DFT results

Compound; Method; d_TS(Mo-N), breaking bond [Å]; Imaginary frequency of the transition state (magnitude, rigid slab) [1/cm]; Bader charge on the adsorbate in the transition state (net) [e]; ZPVE correction to the forward barrier height [eV]
the reaction Mo(N(CH3)2)2* → Mo(N(CH3)2)* + N(CH3)2* on Mo(110); rev-vdW-DF2; 2.90; 170; -0.78; -0.05
dissociation of adsorbed MoNF₄ into adsorbed MoF₄ and N on Mo/N-terminated β-Mo₂N(001); rev-vdW-DF2; 2.69; 138; -2.01; -0.07